layered perovskite Sr₅Ti₄O₁₃ (Ruddlesden-Popper) with 2 La and 2 Na in place of Sr for every 2 formula units, lowest-energy ordering found, stress-free, P1 symmetry, axes from the undistorted Ruddlesden-Popper structure (a ≤ b), single-domain clamped crystal at 0 K; r2SCAN+rVV10 with PBEsol's Born charges and ε∞ (remark: this method missed its lab check; a very soft mode makes the permittivity uncertain along one axis; its symmetry isn't settled; its force constants are noisier than usual); lower bound on the mean static permittivity 100; lower bound on the static permittivity along a 140; lower bound on the static permittivity along b 130; lower bound on the static permittivity along c 26.0